Calculations on SrPt$_2$O$_4$ (space group P$\bar{1}$, triclinic) with r2SCAN meta-GGA yield a sizes of spin moments (with spin-orbit coupling, Pt) of 0.02 μB.